Computed values

InBiS<sub>2</sub> (R-3m) | r2SCAN+rVV10 | crystal density 6.30 g cm⁻³ | decomposition energy (negative if stable) 166 meV per atom | atomization energy per atom 3.25 eV atom⁻¹ | DOS at E<sub>F</sub> 0.01 per eV per atom